Q: What does HISS give for Si dangling bond with two Si and one O back bonds near the interface of Si(001) with a HfO2/SiO2 stack (0.5 Å into the Si from interface 4, the lower (001) face of Si against SiO2, total charge 0, reaction: Si-H + NH3 → Si-NH2 + H2) (remark: one path at one site in one model; the molecule starts bonded to another atom; not checked against measurements)?
A: The EIS − [E(neutral passivated site) + E(NH3, gas)] is -1.44 eV.

Task: estimate the HSE06 result for a Si dangling bond (backed by two Ge and one O) near the interface of HfO2/SiO2 on Si0.75Ge0.25(001) strained to Si (0.4 Å into the Si0.75Ge0.25 from interface 4, the lower (001) face of Si0.75Ge0.25 against SiO2, total charge 0, reaction: Si-H + NH3 → Si-NH2 + H2) (remark: one path at one site in one model; the molecule starts bonded to another atom; not checked against measurements).
Answer: EIS − [E(neutral passivated site) + E(NH3, gas)] -1.29 eV

Task: estimate the HISS result for a Si dangling bond (backed by three O) near the interface of SiO2 on the polar faces of 4H-SiC (4.6 Å into the amorphous SiO2 from interface 1, the Si face, (0001), of 4H-SiC against SiO2, total charge 0, reaction: Si-H + NH3 → Si-NH2 + H2) (remark: one path at one site in one model; an end point may not be fully relaxed; the path dips below its start; not checked against measurements).
Answer: EIS − [E(neutral passivated site) + E(NH3, gas)] 0.11 eV

Q: What does HISS give for a near-interface Si dangling bond backed by three N, Si3N4 on the polar faces of GaN (1.0 Å into the amorphous Si3N4 from interface 2, the N face, (000-1), of GaN against Si3N4, total charge 0, reaction: Si-H + NH3 → Si-NH2 + H2) (remark: one path at one site in one model; not checked against measurements)?
A: The EIS − [E(neutral passivated site) + E(NH3, gas)] is 0.31 eV, the TS energy vs. isolated neutral passivated site + NH3(g) is 2.60 eV and the final-state energy EFS measured from the neutral passivated site and gas-phase NH3 at infinite separation is 1.28 eV.

Task: estimate the r2SCAN result for a Si dangling bond (backed by three Si, a model of the Pb1 centre) near the interface of SiO2 on Si(001) (0.6 Å into the Si from interface 2, total charge 0, reaction: Si-H + NH3 → Si-NH2 + H2) (remark: one path at one site in one model; an end point may not be fully relaxed; the path dips below its start; not checked against measurements).
Answer: EIS − [E(neutral passivated site) + E(NH3, gas)] 0.92 eV